First-principles data

Q: What does r²SCAN+U+rVV10 give for cubic MnSc₂O₄ [Fd3̄m, cubic]?
A: The formation energy is -3.38 eV per atom.

Q: What does DFT-r2SCAN give for Ta3Sn2C2 [R-3m]?
A: The formation energy is -0.34 eV per atom.

Task: estimate the r²SCAN+rVV10 result for CsMgSc23Hf6Se32S16 [P2/m].
Answer: formation energy -1.91 eV per atom

Q: What does r²SCAN+rVV10 give for trigonal Cs₂C₁₃As₃ [P3̄, trigonal]?
A: The formation energy is -0.10 eV per atom.

Q: What does r²SCAN+rVV10 give for orthorhombic BaEr₂Se₄ [Pnma, orthorhombic]?
A: The formation energy is -2.32 eV per atom.

Q: What does DFT-r2SCAN give for orthorhombic K₂HfO₃ [Cmcm, orthorhombic]?
A: The formation energy is -2.72 eV per atom.

Task: estimate the DFT-r2SCAN result for tetragonal TiV₂Tc₂ [P4/mmm, tetragonal].
Answer: formation energy -0.46 eV per atom

Q: What does r²SCAN+rVV10 give for tetragonal MgTaN₂ [I4₁/amd, tetragonal]?
A: The formation energy is -1.36 eV per atom.

Q: What does r²SCAN+rVV10 give for hexagonal Ca₂CuSbTe [P6₃/mmc, hexagonal]?
A: The formation energy is -1.24 eV per atom.

Q: What does DFT-HSE06 give for RaSn2O5 [P21/c]?
A: The formation energy is -1.97 eV per atom.

Q: What does DFT-r2SCAN give for orthorhombic Ir₂Ga₂Ge [Pbcn, orthorhombic] (no spin)?
A: The formation energy is -0.45 eV per atom.

Task: estimate the DFT-r2SCAN result for tetragonal Sc₂BC₂ [I4/mmm, tetragonal].
Answer: formation energy -0.70 eV per atom

Q: What does DFT-HSE06 give for tetragonal LiBe₂BO₄ [I4̄2m, tetragonal]?
A: The formation energy is -2.64 eV per atom.

Task: estimate the r²SCAN+rVV10 result for Ba2TeS [R-3m].
Answer: formation energy -2.25 eV per atom

Task: estimate the DFT-r2SCAN result for orthorhombic EuMn₂AsN [Cmcm, orthorhombic].
Answer: formation energy -0.92 eV per atom

Task: estimate the DFT-r2SCAN result for hexagonal Ta₂NbN₃ [P6̄2m, hexagonal].
Answer: formation energy -1.34 eV per atom

Q: What does DFT-r2SCAN give for cubic Ca₃InO [Pm3̄m, cubic]?
A: The formation energy is -1.57 eV per atom.

Task: estimate the r²SCAN+rVV10 result for orthorhombic RbAg₂I₃ [Pnma, orthorhombic].
Answer: formation energy -0.75 eV per atom

Q: What does DFT (LDA) give for orthorhombic Ir₃CdSn₄ [Pmn2₁, orthorhombic]?
A: The formation energy is -0.15 eV per atom.

Task: estimate the DFT-r2SCAN result for tetragonal AlZr₂SiTe₂ [P4̄m2, tetragonal].
Answer: formation energy -0.79 eV per atom

Q: What does r²SCAN+rVV10 give for tetragonal RbAg₂VO₄ [I4̄2m, tetragonal]?
A: The formation energy is -1.66 eV per atom.

Task: estimate the DFT-r2SCAN result for orthorhombic Ba₄Nb₉HO₁₆ [Cmmm, orthorhombic].
Answer: formation energy -2.69 eV per atom

Task: estimate the DFT-r2SCAN result for rhombohedral lutetium scandium oxide [R3̄, rhombohedral].
Answer: formation energy -3.81 eV per atom

Q: What does DFT-r2SCAN give for triclinic Nd₂₄C₂O₃₅ [P1̄, triclinic]?
A: The formation energy is -3.44 eV per atom.